DFT results

Compound & Space group & Method & Result \\
\hline
Y2InAl2 & Cmmm & DFT (r2SCAN) & absorption cross section per unit volume of a small sphere in water from 400 to 700 nm 12 μm²/μm³; absorption cross section per unit volume of a small sphere in water from 700 to 1350 nm 4.7 μm²/μm³ \\
MgSe2 & Pnnm & DFT (r2SCAN) & volume per atom 23.2 A^3/atom \\
Ba3PBr2 & Fddd & r²SCAN+rVV10 & N_5d(EF) of Ba in states/(eV·Ba atom) 0.66; N_3p(EF) of P in states/(eV·P atom) 0.043; N_4p(EF) of Br in states/(eV·Br atom) 0.025 \\
Ca6Au5P & Immm & DFT (r2SCAN) & Au 5d orbital occupancy per atom 9.9; EF-referenced center of mass of the occupied Au 5d partial DOS -4.73 eV; P 3p orbital occupancy per atom 4.9; EF-referenced center of mass of the occupied P 3p partial DOS -2.38 eV \\
C20H22N4O6 & P-1 & r²SCAN+rVV10 & elastic shear modulus 4.2 GPa; modulus of elasticity in tension 11.4 GPa; Poisson's ratio ν 0.36; volumetric mass density 1.48 g/cc; bulk modulus B 12.7 GPa; universal anisotropy index A^U 9.8 \\
Cs2Ce2PaSe6 & C2/m & r²SCAN+rVV10 & NN Pa–Se separation 2.87 Å; NN Ce–Se separation 2.98 Å; NN Cs–Se separation 3.62 Å \\
Sr2CuSi & R3m & r²SCAN+rVV10 & avg. Bader vol. (Sr) 36.6 Å3; avg. Bader vol. (Cu) 21.6 Å3; avg. Bader vol. (Si) 30.7 Å3 \\
Na2PbNpCl8 & P2/m & r²SCAN+rVV10 & m(Np) 2.86 μ_B \\
SrAg2F11 & I4/mcm & DFT (r2SCAN) & dE_g/dP -20.9 meV/GPa; theoretical band-gap deformation potential dE_g/d ln V 0.92 eV; theoretical volume deformation potential of the minimum direct band gap 0.82 eV; logarithmic derivative of the magnetic moment with respect to volume 0.43; bulk modulus B 44.0 GPa \\
NbHTeSe & R3m & r²SCAN+rVV10 & principal EFG component Vzz at the Nb site -2.73 ×10²¹ V/m²; Nb quadrupolar asymmetry parameter ηQ 0.00; magnitude of the Nb quadrupole coupling constant 21.1 MHz; highest ν_NQR(Nb) 3.52 MHz; principal EFG component Vzz at the H site -0.60 ×10²¹ V/m²; H quadrupolar asymmetry parameter ηQ 0.00 \\
C8H3Cl3N2O2 & P-1 & r²SCAN+rVV10 & electron effective mass me* at 21° to [11−1] 2.6 mₑ; electron effective mass me* at 13° to [1−10] 4.9 mₑ; electron effective mass me* at 6° to [111] 7.9 mₑ \\
C11H10O3 & P2_1 & r²SCAN+rVV10 & electron effective mass in a direction tilted 21 degrees from the a axis 4.5 mₑ; electron effective mass me* along the b direction 5.9 mₑ; electron effective mass me* at 7° to [101] 21 mₑ \\
Sr2Au5Zn5 & Pmmm & DFT (r2SCAN) & colour parameter L* 88; a* coordinate in CIELAB color space -1; b* value 5; metric chroma C*ab 5 \\
Ca4MgAg3 & P4/mmm & DFT (r2SCAN) & principal EFG component Vzz at the Ca site 0.09 ×10²¹ V/m²; Ca quadrupolar asymmetry parameter ηQ 0.74; magnitude of the Ca quadrupole coupling constant 0.089 MHz; highest ν_NQR(Ca) 0.018 MHz; principal EFG component Vzz at the Mg site -0.15 ×10²¹ V/m²; Mg quadrupolar asymmetry parameter ηQ 0.00 \\
BaPb2O2Te & P2_1/m & r²SCAN+rVV10 & density of states effective mass for electrons 1.8 mₑ; Nc at room temperature 6e+19 cm⁻³; energy separation to the next conduction band 0.28 eV; effective hole mass 0.89 mₑ; valence-band density-of-states effective mass 3.9 mₑ; effective density of states in the valence band at room temperature 1.9e+20 cm⁻³ \\
Ba2AgIn & P4/mmm & DFT (r2SCAN) & avg. Bader vol. (Ba) 30.9 Å3; avg. Bader vol. (Ag) 38.3 Å3; avg. Bader vol. (In) 45.4 Å3 \\